{"compound": "dissociation of adsorbed CH3CH(CH)CH3 into adsorbed CH3CH(C)CH3 and H on the Al/Co-terminated CoAl(110) surface", "method": "r2SCAN+rVV10//rev-vdW-DF2", "remark": "the same calculation in rev-vdW-DF2 missed its lab check; the slab's lower magnetic state isn't used", "activation barrier relative to the adsorbed reactant [eV]": 0.01}
{"compound": "gas-phase reaction TaF4(NH2) → TaF3(NH2) + F", "method": "PBE0-D3(BJ)", "interatomic distance from tantalum to the fluorine atom of the leaving ligand in the reactant [angstrom]": 1.877, "total Wiberg-Mayer bond index to the leaving ligand": 0.80, "relaxed force constant of the bond that breaks [N/m]": 434, "QTAIM charge of the leaving ligand in the reactant [e]": -0.68, "vertical bond dissociation energy, electronic energy only [kJ mol⁻¹]": 665}